With optB88-vdW//r²SCAN+rVV10, we obtain for the reaction O-[C5H13O2Si]* + Hf(MeCp)2Me(OMe) → O-Hf(MeCp)2(OMe)* + [C5H13O2Si]Me (Hf(MeCp)2Me(OMe) = methoxo(methyl)bis(methylcyclopentadienyl)hafnium) at a full inhibitor layer of trimethoxy(propyl)silane (bound by Si(nPr)(OMe)3 + H* → SiC5H13O2* + CH4O; 2.8 per nm²), less one molecule per cell, on a-SiO2 with a surface OH coverage of 4.1 per nm² (lateral cell area: 1.45 nm²) (remark: not checked against measurements; one patch of a glass that a learned potential made; the separated products may be too high; the slab has a lower form) an overall reaction energy, separated reactants to separated products of -0.55 eV. With rev-vdW-DF2, we obtain for splitting of chemisorbed SiHI2 into adsorbed SiHI and an iodine adatom on Si-terminated TaSi2(10-12) (remark: not checked against measurements; the surface itself rearranges) a reaction energy relative to isolated adsorbed species, without coadsorbate interactions of -0.81 eV. With r²SCAN+rVV10//rev-vdW-DF2, we obtain for *BH2N(C(CH3)(NCH3))(CH3) → *Me-amd + *BH2 over Ru(10-11) (Me-amd: N,N'-dimethylacetamidinate) (remark: not checked against measurements) a reaction energy relative to isolated adsorbed species, without coadsorbate interactions of -0.13 eV. Calculations on the reaction Ti(CH3CH(CH3)O)(CH3C(CH3)O)* → Ti(CH3CH(CH3)O)* + CH3C(CH3)O* on Si-terminated C49-TiSi2(021) (axes a < c < b) with RPBE//rev-vdW-DF2 (remark: this method puts whole depositions too far uphill; the surface itself rearranges) yield a reaction energy relative to isolated adsorbed species, without coadsorbate interactions of 0.38 eV. Calculations on the reaction Sc(acac)3* → Sc(CH3C(O)CHC(CH2)O)(acac)2* + H* on Al/Sc-terminated Al3Sc(111) (acac: acetylacetonate) with rev-vdW-DF2 (remark: this method puts whole depositions too far uphill) yield a reaction energy relative to isolated adsorbed species, without coadsorbate interactions of -0.19 eV. With rev-vdW-DF2, we obtain for the reaction AlHCl2* → AlHCl* + Cl* on Co(0001) (remark: this method puts whole depositions too far uphill; a bond is so stretched that an adsorbate may be little more than its pieces) a reaction energy relative to isolated adsorbed species, without coadsorbate interactions of -0.03 eV. With rev-vdW-DF2, we obtain for the elementary step CHC* + * → CH* + C* on W(110) (remark: not checked against measurements) a reaction energy relative to isolated adsorbed species, without coadsorbate interactions of -0.09 eV. With r²SCAN+rVV10//rev-vdW-DF2, we obtain for the splitting of adsorbed CHNH into adsorbed CNH and one hydrogen adatom on the silicon-terminated (10-11) plane of hexagonal MoSi2 (remark: not checked against measurements) a reaction energy relative to isolated adsorbed species, without coadsorbate interactions of 0.26 eV. Calculations on the reaction [C6H6N]* + MoOF4 → F* + [C6H6N]MoOF3 at a full inhibitor layer of aniline (bound by aniline + OH* → C6H6N* + H2O; 4.5 per nm²) on a-Al2O3 with a surface OH coverage of 7.2 per nm² (lateral cell area: 1.11 nm²) with r²SCAN+rVV10 (remark: not checked against measurements; one patch of a glass that a learned potential made; the slab has a lower form) yield an overall reaction energy, separated reactants to separated products of -0.12 eV. Calculations on the dissociation step *Si(CH3)(CHCH2) → *SiCH3 + *CH2CH on the (111) facet of Cu with RPBE//rev-vdW-DF2 (remark: not checked against measurements) yield a reaction energy relative to isolated adsorbed species, without coadsorbate interactions of 0.65 eV. With rev-vdW-DF2//r²SCAN+rVV10, we obtain for the reaction Mo(CO)6 → Mo(CO)5* + CO on amorphous InGaZnO4 with 6.9 OH per nm² (1.16 nm² cell) (remark: not checked against measurements; one patch of a glass that a learned potential made; the slab has a lower form) an adsorbed-product state energy with respect to the isolated reactants of 0.14 eV, an overall reaction energy, separated reactants to separated products of 0.28 eV and a by-product desorption energy of 0.14 eV. Calculations on the reaction Ir(EtCp)(chd)* → Ir(cyclo[CH2CHCHCHCHCH])(EtCp)* + H* on Ir(111) (chd: 1,3-cyclohexadiene) with r²SCAN+rVV10//rev-vdW-DF2 (remark: this method puts whole depositions too far uphill) yield a reaction energy relative to isolated adsorbed species, without coadsorbate interactions of -2.94 eV. With RPBE//rev-vdW-DF2, we obtain for H loss from adsorbed CH3CH(CH3)CH3 to give CH3C(CH3)CH3* and H* on β-Mo2N(001) with Mo/N termination (remark: not checked against measurements) a reaction energy relative to isolated adsorbed species, without coadsorbate interactions of 0.46 eV. Calculations on the surface reaction CHC(ads) + O(ads) → C2(ads) + OH(ads) on Mo(321) with rev-vdW-DF2 (remark: not checked against measurements) yield a reaction energy relative to isolated adsorbed species, without coadsorbate interactions of 0.57 eV. Calculations on the reaction B-C + H2 → B-H + H-C of one molecule with one B-C bond in amorphous SiBCN network in which 8% of the atoms are hydrogen (simulation cell Si28B24N54C8H10) (at one 1.42 Å bond picked for a low product, with the attacked B bonded to 1 N and 1 C, and the leaving C to 1 B and 2 Si at angles of 117° and 125° to the bond) with r²SCAN+rVV10 (remark: this method missed its lab check on reaction energies; the glass is a bond-switching model; other bonds change too; this glass's gap and easiest reactions may be those of defects; the attacked bond doesn't fully break) yield an E(product) − E(empty glass) − E(free molecule) of -1.26 eV. With optB88-vdW//rev-vdW-DF2, we obtain for the elementary step TaCl2* → TaCl* + Cl* on the N-terminated (10-11) surface of ε-phase TaN (remark: this method puts whole depositions too far uphill) a reaction energy relative to isolated adsorbed species, without coadsorbate interactions of -0.30 eV. With RPBE//rev-vdW-DF2, we obtain for splitting of chemisorbed CH2CH into adsorbed C2H2 and a hydrogen adatom on Al-terminated Al3Ti(110) (remark: not checked against measurements) a reaction energy relative to isolated adsorbed species, without coadsorbate interactions of 0.14 eV. Calculations on the reaction IrF5* + AlH3F* → IrHF5* + AlH2F* on Al/Ir-terminated IrAl(110) with optB88-vdW//rev-vdW-DF2 (remark: this method puts whole depositions too far uphill; a bond is so stretched that an adsorbate may be little more than its pieces) yield a reaction energy relative to isolated adsorbed species, without coadsorbate interactions of 0.64 eV. With rev-vdW-DF2, we obtain for Al(CH3)2ClI* decomposition to Al(CH3)ClI* + CH3* on an Al-terminated γ-TiAl(110) slab (remark: this method puts whole depositions too far uphill) a reaction energy relative to isolated adsorbed species, without coadsorbate interactions of -0.21 eV. With r²SCAN+rVV10, we obtain for the reaction H* + H* → H2(g) (recombinative desorption) at the two atoms of one dimer (Si-H and Si-H) on H-covered Si(001)-(2×1) having one C atom as the nearest non-bonded neighbour of the reaction site among equivalent top-layer sites (2.36 nm² slab cell) (remark: not checked against measurements) a reaction energy including product desorption of 2.18 eV, a reaction energy, final state = products on the surface before desorption of 2.17 eV and a product desorption energy of 0.01 eV. Calculations on the reaction Ta(N(CH3)2)2* → Ta(CH3NCH2)(N(CH3)2)* + H* on Al-terminated Al3Ta(110) with rev-vdW-DF2 (remark: this method puts whole depositions too far uphill) yield a reaction energy relative to isolated adsorbed species, without coadsorbate interactions of 0.00 eV. Calculations on CH3C(C)CH3(ads) → CH3C(C)CH2(ads) + H(ads) on the Ni(111) surface with r²SCAN+rVV10//rev-vdW-DF2 (remark: not checked against measurements) yield a reaction energy relative to isolated adsorbed species, without coadsorbate interactions of 0.03 eV. Calculations on the reaction RhCp(CO)* → Rh(Cp)* + CO* on Si-terminated MnP-type RhSi(011) (axes b < a < c) with r²SCAN+rVV10//rev-vdW-DF2 (remark: this method puts whole depositions too far uphill) yield a reaction energy relative to isolated adsorbed species, without coadsorbate interactions of -0.08 eV. With RPBE//rev-vdW-DF2, we obtain for the reaction CH2NC* → CHNC* + H* on Si-terminated IrSi(011) (axes b < a < c) (remark: not checked against measurements) a reaction energy relative to isolated adsorbed species, without coadsorbate interactions of 0.62 eV. Calculations on the reaction O-H* + Ru(tmm)(CO)3 → O-Ru(CO)3(tmm·H)* (Ru(tmm)(CO)3 = tricarbonyl(trimethylenemethane)ruthenium) at a full inhibitor layer of acetic acid (bound by AcOH + OH* → C2H3O2* + H2O; 6.7 per nm²), less one molecule per cell, on a-HfO2 with a surface OH coverage of 6.7 per nm² (lateral cell area: 1.19 nm²) with optB88-vdW//r²SCAN+rVV10 (remark: not checked against measurements; a surface atom is drawn up, over an unknown barrier; one patch of a glass that a learned potential made) yield an adsorbed-product state energy with respect to the isolated reactants of 0.26 eV. With optB88-vdW//rev-vdW-DF2, we obtain for the loss of one H atom from adsorbed SiH3Cl to the Co/Si-terminated CoSi(100) surface, leaving SiH2Cl* and H* (remark: not checked against measurements) a reaction energy relative to isolated adsorbed species, without coadsorbate interactions of -0.03 eV. Calculations on splitting of chemisorbed CH3C(CH3)CH3 into adsorbed CH3C(CH2)CH3 and a hydrogen adatom on Al-terminated RuAl(100) with RPBE//rev-vdW-DF2 (remark: not checked against measurements) yield a reaction energy relative to isolated adsorbed species, without coadsorbate interactions of 0.42 eV. With r²SCAN+rVV10, we obtain for the reaction Ru(EtCp)2 → C14H17Ru* + H* (by C-H scission; Ru(EtCp)2 = bis(ethylcyclopentadienyl)ruthenium) at a full inhibitor layer of acetic acid (bound by AcOH + OH* → C2H3O2* + H2O; 5.6 per nm²) on Cu2O(100) with 5.6 bridging OH/nm² (model of native copper oxide) (lateral cell area: 1.43 nm²) (remark: not checked against measurements; other bonds change too) an adsorbed-product state energy with respect to the isolated reactants of 1.26 eV. Calculations on the reaction Si-O + H2O → Si-OH + H-O of one molecule with one Si-O bond in fluorosilicate glass (SiOF) with 7% F (modelled as Si36F8O68) (at one 1.63 Å bond picked for a low transition state and for a low product, with the attacked Si bonded to 4 O, and the leaving O to 2 Si at an angle of 123° to the bond) with rev-vdW-DF2 on r²SCAN+rVV10 geometries (remark: the same calculation in r2SCAN+rVV10 missed its lab check on reaction energies; the glass is a bond-switching model) yield an E(product) − E(empty glass) − E(free molecule) of -0.42 eV. With r²SCAN+rVV10, we obtain for the reaction Si-O + HF → Si-F + H-O of one molecule with one Si-O bond in Al2SiO5 (amorphous) (search over bonds of this kind, lowest result) (remark: this method missed its lab check on reaction energies; a learned potential made the glass; the search is unsure in glasses with a metal) an E(product) − E(empty glass) − E(free molecule) of -1.21 eV. Calculations on the etch step (*Si)2(*SiF)GeF + F(g) → (*Si)2GeF2 + *SiF• (F• breaking the Ge-Si dimer bond, from the Ge side; Ge in place of the reacting Si atom) on F-terminated Si(100)-(2×1), one F per dimer atom (lateral cell area of 1.18 nm²) with r²SCAN+rVV10 (remark: not checked against measurements) yield a reaction energy from the separated reactants to the product of -3.23 eV. Calculations on the reaction Si2Cl6* → SiCl2SiCl3* + Cl* on Si-terminated PtSi(011) (axes b < a < c) with r²SCAN+rVV10//rev-vdW-DF2 (remark: not checked against measurements) yield a reaction energy relative to isolated adsorbed species, without coadsorbate interactions of -1.79 eV.